* Cl2S2Ta in #2: HSE06 computed min. direct gap 2.57 eV
* Al6Cd4O13 in #148: HSE06 computed min. direct gap 2.90 eV, bandgap calculated with spin–orbit coupling (SOC) 2.89 eV
* Sr4BiO7 in P21: HSE06 computed min. direct gap 2.41 eV
* ILiO3 in #62: HSE06 computed min. direct gap 5.35 eV, D_calc 4.91 g/cm^3, E_compound − E_competing phases 41 meV atom⁻¹ [lab value: ILiO3 (P63): density 4.502 g/cm³ (305 K)]
* InO4P in #62: HSE06 computed min. direct gap 5.05 eV
* Bi2Mo3O12 in Pba2: HSE06 computed min. direct gap 4.59 eV, bandgap calculated with spin–orbit coupling (SOC) 3.98 eV [lab value: Bi2Mo3O12 (P21/c): band gap 2.88 eV]
* Mg3S2Se in #71: r2SCAN+rVV10 computed min. direct gap 2.94 eV
* BaIn4O7 in Cmcm: HSEsol computed min. direct gap 2.46 eV, bandgap calculated with spin–orbit coupling (SOC) 2.45 eV, D_calc 7.19 g/cm^3, E_compound − E_competing phases 96 meV atom⁻¹
* GeTa2Te4 in #14: HSE06 computed min. direct gap 0.49 eV, bandgap calculated with spin–orbit coupling (SOC) 0.00 eV
* SrTa6O16 in Amm2: HSE06 computed min. direct gap 4.54 eV, bandgap calculated with spin–orbit coupling (SOC) 3.87 eV
* LaMoN3 in C2/c: HSE06 computed min. direct gap 3.11 eV
* Be2MgS3 in #9: HSE06 computed min. direct gap 4.36 eV, D_calc 2.29 g/cm^3, E_compound − E_competing phases 64 meV atom⁻¹